DFT results

When AlBN2 [R3m] is calculated with r2SCAN (remark: without LO-TO splitting), the highest zone-center phonon frequency is 1025 cm-1.
When TiMoRu$_{3}$Co$_{3}$ [P-4m2] is calculated with MACE-MPA-0 (machine-learned potential) (remark: without LO-TO splitting), the highest zone-center phonon frequency is 229 cm-1.